DFT results

Calculations on a neutral Ni-on-Pd antisite in WPdNi4 (F-43m) (24-atom cell, from the pure elements) with r2SCAN yield a defect formation energy of 0.46 eV.
Calculations on Al2 Bi1 Ga4 N8 Sc1 (Pm, monoclinic) with MACE-MPA-0 (machine-learned potential) yield a shear modulus (Hill average) of 60.97 GPa, a Young's modulus (Hill average) of 159.3 GPa, a highest zone-centre vibration of the computed cell of 623.9 cm⁻¹, an energy of mixing from BiGa2AlN4 and ScGa2AlN4 in the Ama2 structure of -0.975 meV/atom, a Poisson's ratio (Hill average) of 0.307 and a longitudinal speed of sound in a polycrystal of 6.171 km/s.
Calculations on Ni3 Pd1 Pt1 (Pm, monoclinic) with MACE-MPA-0 (machine-learned potential) yield a transverse speed of sound in a polycrystal of 2.364 km/s and an elastic Debye temperature of 336.8 K.
Calculations on a 2D sheet of Re1 S1 Te1 (P-1, triclinic) (3L) with TASK yield an electron affinity of 3.86 eV.
Calculations on a neutral Si vacancy in Cu1 Si1 Y1 (P-6m2, hexagonal) (36 atoms/cell) with PBEsol (remark: doubtful: it relaxed to a cell whose proportions differ from the given one's by over 8%) yield a density of states within about 0.4 eV of the Fermi level of 0.608 states/eV per atom.
With PET-OMAD-S (machine-learned potential), we obtain for a neutral Mo vacancy (site 4 of 4) in NbMo15 (Pm-3m) (32-atom cell, Nb-rich) a defect formation energy of 3.00 eV.
With PBEsol, we obtain for Te substituting for As (site 1 of 5) in In5GaAs5Sb (Cm) (1 in 15) (remark: doubtful) a substitution energy of 0.22 eV.
Calculations on Ag1 B1 Rh4 Sc2 Zn1 (I4mm, tetragonal) with BEEF-vdW yield a volume of 15.1 Å³/atom.